Simulation summary

ordered CdS<sub>0.6</sub>Se<sub>0.4</sub> (I-4m2), -1% uniaxial strain along [001] by HSE06 → mean lateral strain ε<sub>lat</sub> 0.416 %
Li2MgHgF6 (R3), +1% uniaxial strain along [0001] by r²SCAN → mean lateral strain ε<sub>lat</sub> -0.216 %